| compound | system | method | remark | result |
|---|---|---|---|---|
| interstitial H near the interface of SiO2 on GaN(1-100) | 0.1 Å into the amorphous SiO2 from interface 1, bonded to 1 O at charge +1, bonded to 1 Si at charge -1 | HSE | one site in one model; the H stays a proton, with its electrons on the stack's own atoms; this method missed its lab check | isotropic HFCC (29Si) of the atom with the largest spin population, charge state 0 -882.4 MHz |
| near-interfacial V_Si center in a Si₂N₂O-on-Si(001) stack | 3.5 Å into the Si from interface 1, at a site bonded to 4 Si | HSE | one site in one model; a broken-symmetry spin state; this method missed its lab check | isotropic HFCC (29Si) of the atom with the largest spin population, charge state -1 246.9 MHz |
| a Ge vacancy near the interface of SiO2 on Si0.75Ge0.25(110) strained to Si | 2.8 Å into the Si0.75Ge0.25 from interface 1, at a site bonded to 4 Si | HSE | one site in one model; the defect moves or rebonds away from this site; its rebonding leaves an atom further out short of a bond; this method missed its lab check | isotropic HFCC (29Si) of the atom with the largest spin population, charge state -3 -655.2 MHz |
| O vacancy with added H and OH near the interface of HfO2/SiO2 on Si(001) | 0.1 Å into the amorphous SiO2 from interface 1, the upper (001) face of Si against SiO2 | HSE | one site in one model; this method missed its lab check | isotropic HFCC (29Si) of the atom with the largest spin population, charge state +1 -184.1 MHz |
| V_O near the interface of orthorhombic HfO₂ with its (100) face on amorphous SiO₂ | 0.6 Å into the amorphous SiO2 from interface 1, at a site bonded to 1 Hf + 1 Si | HSE | one site in one model; this method missed its lab check | isotropic HFCC (29Si) of the atom with the largest spin population, charge state +1 -1073.5 MHz |
| a Si dangling bond (backed by two O and one Si) with added S near the interface of SiO2 on Si(110) | 1.4 Å into the amorphous SiO2 from interface 1 | HSE | one site in one model; the passivant also bonds to other atoms; this method missed its lab check | isotropic HFCC (29Si) of the atom with the largest spin population, charge state 0 -173.3 MHz |
| O interstitial near the interfaces of Hf₀.₅Zr₀.₅O₂ on SiO₂ on Si(001) | 0.1 Å into the Si from interface 4, the lower (001) face of Si against SiO2, bonded to 2 Si at charge 0, bonded to 2 Si at charge -2 | HSE | one site in one model; the defect moves or rebonds away from this site; this method missed its lab check | isotropic HFCC (29Si) of the atom with the largest spin population, charge state -1 -276.9 MHz |
| interstitial Si near the interface of Si4O5N2 on Si(001) | 0.3 Å into the amorphous Si4O5N2 from interface 1, bonded to 1 N + 3 Si at charge +2, bonded to 1 O + 2 Si at charge -2 | HSE | one site in one model; the defect moves or rebonds away from this site; this method missed its lab check | isotropic HFCC (29Si) of the atom with the largest spin population, charge state +1 -77.7 MHz |
| C vacancy (V_C) near the SiO₂/4H-SiC(112̄0) interface | 5.3 Å into the 4H-SiC from interface 1, at a site bonded to 4 Si | HSE | one site in one model; this method missed its lab check | isotropic HFCC (29Si) of the atom with the largest spin population, charge state +1 -139.5 MHz |